Simulation summary

| crystal | functional | remark | BDE(0 K) [eV] |
|---|---|---|---|
| gas-phase dissociation InMe(nBu) → InMe + nBu | ωB97M-V//ωB97X-D3(BJ) | not checked against measurements | 0.94 |